compound & system & theory & remark & wave number (harmonic) [1/cm] \\
\hline
α-cristobalite SiO$_2$(101) with a single-silanol density of 4.9 nm⁻² & gain peak (mostly the antisymmetric deformation of CH3 bonded to Hf) in the infrared difference spectrum (after less before, reacting groups only, field normal to the surface, 20 cm-1 line width) of the step O-H* + Hf(MeCp)2Me(OMe) → O-Hf(MeCp)2Me* + MeOH, simulation cell of 1.6 nm² & r2SCAN+rVV10 & such values missed their lab check in r2SCAN+rVV10; the product may have lower forms & 1443 \\